crystal & space group & system & functional & remark & result \\
\hline
WPt12Cu3 & P4/mmm & - & MACE-MPA-0 (machine-learned potential) & - & bulk modulus K 230 GPa \\
tetragonal strontium hafnate & - & substitutional W impurity at the Hf site, 1 in 6 & r2SCAN+D3(BJ)-ATM & - & substitution energy 5.86 eV \\
orthorhombic Pd₃MnLa₂Sb₄ & C222, No. 21 & substitutional Pb impurity at the Sb site (site 2 of 3), 1 in 12 & DFT-PBEsol & not the ground state & DOS within ~0.4 eV of E_F 0.568 states/eV per atom; near-E_F spin polarization -28.74 %; net magnetic moment of the simulation cell (spin only) 11.51 Bohr magnetons; largest on-site spin moment 3.565 Bohr magnetons \\
hexagonal CaZnOS (calcium zinc oxysulfide) & P6₃mc, No. 186 & (112̄0)-oriented surface, 7.5 Å film & r2SCAN+D3(BJ)-ATM & doubtful: it includes the strain energy of another functional's geometry & surface energy 0.94 J m-2 \\
triclinic In₇Rh₄Y₃ & P1̄, No. 2 & - & DFT-r2SCAN & - & DOS within ~0.4 eV of E_F 0.528 states/eV per atom \\
monoclinic V₂NiSe₄(010) slab & C2/m, No. 12 & 8.3 Å film & DFT (LDA) & - & DOS within ~0.2 eV of E_F 0.876 states/eV per atom \\
TiMo & Pmmn & - & DFT-HSE06 & - & DOS within ~0.4 eV of E_F 0.706 states/eV per atom \\
monoclinic Au₇Pd₃ & C2/m, No. 12 & - & DFT (LDA) & doubtful: it includes the strain energy of another functional's geometry & ΔH_f -0.04 eV per atom \\
famatinite-type Cu₃SbSe₄ & - & substitutional Rh impurity at the Sb site, 1 in 4 & DFT-r2SCAN & - & DOS within ~0.4 eV of E_F 0.364 states/eV per atom \\
tetragonal PtRhScY(110) slab & P4mm, No. 99 & 7.0 Å film & DFT-HSE06 & - & calculated VBM–CBM gap 0.00 eV \\
triclinic OsFeMn₁₀ & P1, No. 1 & - & DFT-HSE06 & - & volume per atom 10.6 Å3/atom \\
Ti2C & I41/amd & Sb substituting for Ti, 1 in 16 & DFT-r2SCAN & - & DOS within ~0.4 eV of E_F 0.554 states/eV per atom \\
monoclinic Ti₃Si₅C₈ & Pm, No. 6 & substitutional P impurity at the C site (site 3 of 8), 1 in 16 & revPBE0 & doubtful & calculated width of the largest electronic gap close to E_F 1.120 eV; calculated highest occupied to lowest unoccupied eigenvalue gap 1.120 eV \\
ordered In₀.₅Ga₀.₅Se₀.₅Te₀.₅ & - & 2D sheet & DFT-HSE06 & doubtful & IP 5.86 eV \\
rhombohedral ZnCuRhLa(112̄0) slab & R3m, No. 160 & 4.3 Å film & MS-PBEl & doubtful: it includes the strain energy of another functional's geometry & surface energy 1.18 J m-2 \\
tetragonal InFeHf₂(110) slab & P4/mmm, No. 123 & 10.7 Å film & DFT (LDA) & doubtful: it includes the strain energy of another functional's geometry & surface energy 1.66 J m-2 \\
YWN3 & P21/m & - & DFT-PBEsol & - & calculated width of the largest electronic gap close to E_F 1.368 eV; calculated highest occupied to lowest unoccupied eigenvalue gap 1.368 eV \\
Ga3AlSe4 & P3m1 & In substituting for Al (site 2 of 2), 12.5% In & HSE06+D3 & - & cell length a 3.762 angstrom; c 32.98 angstrom; ⟨d_NN⟩ (dopant site, 4-fold coordination) 2.613 angstrom; volume change per atom 0.532 % \\
cubic Zn₂Pu & Fd3̄m, No. 227 & substitutional W impurity at the Pu site, 1 in 8 & DFT-r2SCAN & - & substitution energy 2.50 eV \\
orthorhombic PtRh₂Zr₅ & Fmmm, No. 69 & substitutional Ag impurity at the Rh site, 1 in 8 & DFT-r2SCAN & - & substitution energy 1.90 eV \\
orthorhombic Al₂InAs₃(100) slab & Pmn2₁, No. 31 & 8.2 Å film & DFT-HSE06 & - & calculated minimum vertical band gap 2.158 eV \\
KGaSe2 & C2/c & (001) surface, 21.4 Å film & HISS & doubtful: it includes the strain energy of another functional's geometry & surface energy 0.32 J m-2 \\
trigonal Al₂AgAu₂Mg(101̄0) slab & P3̄m1, No. 164 & 7.8 Å film & N12 & - & DOS within ~0.2 eV of E_F 0.257 states/eV per atom \\
cubic CuNiScMg & F4̄3m, No. 216 & - & DFT-r2SCAN & - & cell length a 6.257 angstrom; mass per unit volume 5.192 g/cm3; mean NN distance 2.709 angstrom; minimum nearest-neighbour distance 2.709 angstrom \\